Calculated properties

Q: What does DFT-r2SCAN give for BaNbRhAs$_{2}$ [I$\bar{4}$m2]?
A: The arsenic 4s occupation number per atom is 1.6, the occupied As 4s band centre relative to E$_{F}$ is -11.63 eV, the arsenic 4p occupation number per atom is 4.0 and the occupied As 4p band centre relative to E$_{F}$ is -3.79 eV.

Task: estimate the r²SCAN+rVV10 result for K$_{3}$Ce$_{3}$HfSe$_{8}$ [R$\bar{3}$m].
Answer: average Bader volume per K atom 22.0 Å^3, average Bader volume per Ce atom 21.5 Å^3, average Bader volume per Hf atom 13.7 Å^3 and average Bader volume per Se atom 39.6 Å^3

Q: What does r²SCAN+U give for NaUF$_{6}$ [Fm$\bar{3}$m]?
A: The volume is 21 A^3/atom.

Q: What does DFT-r2SCAN give for Sc$_{2}$Ni$_{2}$Cu [C2/c]?
A: The smallest nickel–nickel separation d$_{min}$ is 2.34 Å, the distance between the nearest nickel and copper atoms is 2.43 Å and the distance between the nearest scandium and nickel atoms is 2.64 Å.